Q: What does RPBE give for Ru_6 cluster on the clean Ti-terminated TiN(111) surface (unreacted with the surface) (remark: the same calculation in r2SCAN+rVV10 missed its lab check; a much lower form may have been missed; a larger cell may hold a lower, longer shape; the slab's magnetism may be an artefact; the heaped form may be barely stable, or a saddle)?
A: The energy of the heaped or upright form less the flat-lying form is 4.76 eV.

Task: estimate the PBEsol result for a 5-atom Pt cluster on Ag(111) (unreacted with the surface) (remark: the same calculation in r2SCAN+rVV10 missed its lab check; a larger cell may hold a lower, longer shape; rests on an intact structure that is metastable against reacting with the surface).
Answer: energy of the heaped or upright form less the flat-lying form 0.85 eV

Task: estimate the r2SCAN+rVV10 result for Au_4 cluster on the clean W-terminated WC(0001) surface (unreacted with the surface) (remark: this method missed its lab check; a larger cell may hold a lower, longer shape).
Answer: energy of the heaped or upright form less the flat-lying form 0.64 eV

Task: estimate the RPBE result for a cluster of 4 Mo atoms on the clean β-Mo2N(001) surface (unreacted with the surface) (remark: the same calculation in r2SCAN+rVV10 missed its lab check).
Answer: energy of the heaped or upright form less the flat-lying form 1.44 eV

Task: estimate the PBEsol result for a 3-atom cobalt nucleus on the clean GaN(10-10) surface (unreacted with the surface) (remark: the same calculation in r2SCAN+rVV10 missed its lab check; a much lower form may have been missed).
Answer: energy of the heaped or upright form less the flat-lying form 2.32 eV

Task: estimate the r2SCAN+rVV10 result for Cu_6 on clean Si(100)-p(2×2) with buckled dimers (unreacted with the surface) (remark: this method missed its lab check; an atom lies within the surface).
Answer: energy of the heaped or upright form less the flat-lying form 0.36 eV

Task: estimate the PBEsol result for a cluster of 5 Rh atoms on graphene (unreacted with the surface) (remark: the same calculation in r2SCAN+rVV10 missed its lab check).
Answer: energy of the heaped or upright form less the flat-lying form -0.60 eV

Task: estimate the rev-vdW-DF2 result for a 6-atom In cluster on bare α-Al2O3(0001) (unreacted with the surface) (remark: the same calculation in r2SCAN+rVV10 missed its lab check; the flat form isn't level).
Answer: energy of the heaped or upright form less the flat-lying form 0.17 eV

Q: What does r2SCAN+rVV10 give for Ir_2 on low-temperature (α) cristobalite SiO2(101), 4.9 F·nm⁻² (unreacted with the surface) (remark: this method missed its lab check; rests on an intact structure that is metastable against reacting with the surface)?
A: The energy of the heaped or upright form less the flat-lying form is 0.21 eV.

Task: estimate the HSE06+D3(BJ)//r2SCAN+rVV10 result for a 6-atom silver cluster adsorbed on the hydrogen-passivated 4H-SiC(0001) surface (one H per outermost Si) (unreacted with the surface) (remark: the same calculation in r2SCAN+rVV10 missed its lab check; a larger cell may hold a lower, longer shape).
Answer: energy of the heaped or upright form less the flat-lying form 0.03 eV

Q: What does r2SCAN+rVV10 give for Ir_3/h-BN monolayer (unreacted with the surface) (remark: this method missed its lab check)?
A: The energy of the heaped or upright form less the flat-lying form is -0.74 eV.

Task: estimate the r2SCAN+rVV10 result for a 5-atom iridium nucleus on the clean NiAl(110) surface (unreacted with the surface) (remark: this method missed its lab check; a larger cell may hold a lower, longer shape; rests on an intact structure that is metastable against reacting with the surface).
Answer: energy of the heaped or upright form less the flat-lying form 0.95 eV

Task: estimate the RPBE result for a cluster of 3 Sb atoms on adsorbate-free tetragonal W2N(001) isostructural with β-Mo2N (unreacted with the surface) (remark: the same calculation in r2SCAN+rVV10 missed its lab check; the surface is metastable, as it has a lower form).
Answer: energy of the heaped or upright form less the flat-lying form 2.67 eV

Task: estimate the RPBE result for a 6-atom Ru cluster on Cu(100) (unreacted with the surface) (remark: the same calculation in r2SCAN+rVV10 missed its lab check).
Answer: energy of the heaped or upright form less the flat-lying form 0.28 eV

Q: What does rev-vdW-DF2 give for a cluster of 6 W atoms on the clean β-Si3N4(0001) surface (unreacted with the surface) (remark: the same calculation in r2SCAN+rVV10 missed its lab check; rests on an intact structure that is metastable against reacting with the surface; the surface is metastable, as it has a lower form; the flat form isn't level)?
A: The energy of the heaped or upright form less the flat-lying form is -0.31 eV.

Q: What does PBEsol give for Rh_6 supported on the 0.25 ML (2×2) phase of hcp-bound O on Ru(0001) (unreacted with the surface) (remark: the same calculation in r2SCAN+rVV10 missed its lab check; a larger cell may hold a lower, longer shape; rests on an intact structure that is metastable against reacting with the surface)?
A: The energy of the heaped or upright form less the flat-lying form is 1.20 eV.